formula; case; functional; remark; electrode ε2 (lower principal value, matched to film, tensile +) [%]; maximum principal strain of the electrode matched to the film (tensile positive) [%]
a shorted capacitor of tetragonal (P4mm) PbTiO3 (001) between Rh(001) electrodes; 16 cation planes thick, ending in TiO2 below and PbO above, fcc Rh strained to fit the film, abrupt single-domain model; r²SCAN+rVV10; not checked against measurements; 2.2; 2.2
tetragonal (P4mm) PbZr0.5Ti0.5O3(001) sandwiched between short-circuited Ni(001) electrodes; 17 cation planes thick, ending in (Zr,Ti)O2, ordered alloy, fcc Ni strained to fit the film, abrupt single-domain model; r²SCAN+rVV10; not checked against measurements; 2.8; 2.8
slab of hexagonal wurtzite Zn0.67Mg0.33O(0001) in contact on both sides with the N-terminated surface of short-circuited MoN(0001) electrodes; 8 cation planes thick, ordered alloy with zigzag chains of the rarer cation, NiAs-type MoN strained to fit the film, abrupt single-domain model; r²SCAN+rVV10; not checked against measurements; -1.7; -1.7
a shorted capacitor of tetragonal (P4mm) PbZr0.5Ti0.5O3 (001) between Ir-ended IrAl(001) electrodes; 17 cation planes thick, ending in PbO, ordered alloy, CsCl-type IrAl strained to fit the film, abrupt single-domain model; r²SCAN+rVV10; not checked against measurements; -5.7; -5.7